DFT results

Ca2Pt3Sn (R-3m)
functional: DFT (PBEsol)
average volume per atom: 19.5 Å^3/atom

B₆NP₅ (Pmm2)
functional: GFN1-xTB (tight binding)
Θ_D (elastic): 902.5 K